First-principles data

According to DD-r2SCANH, orthorhombic KFr3Br4 (Cmmm, no. 65) (uniaxially strained by +1.5% along [010]) has a calculated E_g of 6.67 eV.
According to PBEsol, LuScTa2O8 (P2) (-0.75% biaxial strain in the (100) plane) has a calculated E_g of 4.09 eV.
At the HSE06+D3 level, HgO (P3221) (remark: doubtful: two programs disagree under rev-vdW-DF2) shows a calculated E_g of 2.68 eV. Experiment gives HgO (Pnma) a band gap of 2.19 eV (photoconductivity).
According to HSEsol, orthorhombic Ga2PtLa (Cmmm, no. 65) has a calculated E_g of 0.00 eV.